Simulation summary

* BaRhZn2 (space group R-3m): DFT-r2SCAN formation energy from the elements -0.34 eV per atom
* TaAuRb2S4 (space group C2): r2SCAN+rVV10 atomic volume 28.4 Å³/atom